r2SCAN meta-GGA run on diamond cubic Si (Fd-3m), S on Si's site next to interstitial F, net spin 0 μB at charge +1 and 1 μB at charge 0 (remark: it has rearranged away from the named sites; depends on the cell's size; such barriers missed their lab check, and real ones can be far lower) finished: classical capture barrier from the configuration-coordinate curves (electron capture at charge +1) = 0.02 eV, Marcus capture barrier (electron capture at charge +1) = 0.02 eV
r2SCAN meta-GGA run on 4H-SiC, (B_{C}–V_{Si}) defect complex, at the h site of C and the k site of Si, spin moment 1 μB in charge state -2 and 0 μB in charge state -3 (remark: the same atoms are lower as another defect; such barriers missed their lab check, and real ones can be far lower) finished: classical capture barrier from the configuration-coordinate curves (electron capture at charge -2) = 0.00 eV, Marcus capture barrier (electron capture at charge -2) = 0.00 eV
DD-r2SCAN run on monoclinic HfO₂, (Si_{Hf}–V_{O}) defect complex, O sublattice position coordinated by 3 Hf atoms, mean separation 2.08 Å, total spin magnetization 1 μB (charge state -1), 0 μB (charge state -2) (remark: such barriers missed their lab check, and real ones can be far lower) finished: classical capture barrier from the configuration-coordinate curves (electron capture at charge -1) = 0.00 eV, Marcus capture barrier (electron capture at charge -1) = 0.00 eV
DD-r2SCAN run on corundum (Al₂O₃), (V_{O}–V_{O}) defect complex, N↑ − N↓ equivalent to 0 μB at q = 0 and 1 μB at q = -1 (remark: such barriers missed their lab check, and real ones can be far lower) finished: classical capture barrier from the configuration-coordinate curves (electron capture at charge 0) = 0.17 eV, Marcus capture barrier (electron capture at charge 0) = 0.08 eV
HSE06 hybrid DFT run on alpha-quartz SiO₂, Bᵢ, total spin moment of 0 μB in the +1 charge state and 1 μB in the 0 charge state, with a metastable structure in the 0 charge state (remark: one charge is never the lowest (negative U); from an extrapolated curve; such barriers missed their lab check, and real ones can be far lower) finished: classical capture barrier from the configuration-coordinate curves (electron capture at charge +1) = 0.03 eV, Marcus capture barrier (electron capture at charge +1) = 0.03 eV
r2SCAN meta-GGA run on ZrHfO₄ (#7), Sb_{Hf}, total spin moment of 1 μB in the -2 charge state and 0 μB in the -3 charge state, with a metastable structure in the -3 charge state (remark: one charge is never the lowest (negative U); the same atoms are lower as another defect; from an extrapolated curve; such barriers missed their lab check, and real ones can be far lower) finished: classical capture barrier from the configuration-coordinate curves (electron capture at charge -2) = 0.24 eV, Marcus capture barrier (electron capture at charge -2) = 0.19 eV
HSE06 hybrid DFT run on zincite (ZnO), P_{O}, N↑ − N↓ equivalent to 1 μB at q = +6 and 0 μB at q = +5 (remark: it has rearranged away from the named sites; the same atoms are lower as another defect; an unsure charge correction; one vibration describes it poorly; from an extrapolated curve; such barriers missed their lab check, and real ones can be far lower) finished: classical capture barrier from the configuration-coordinate curves (electron capture at charge +6) = 1.72 eV
DD-r2SCAN run on diamond-cubic Ge (#227), Pd_{Ge}, N↑ − N↓ equivalent to 0 μB at q = 0 and 1 μB at q = -1 (remark: the spin is unsure; from an extrapolated curve; such barriers missed their lab check, and real ones can be far lower) finished: classical capture barrier from the configuration-coordinate curves (hole capture at charge -1) = 0.43 eV